DFT results

Within DFT (PBEsol), Y₄O₃S₃ (Pm, #6) is found to have a ⟨dNN⟩ for Y of 2.251 angstrom.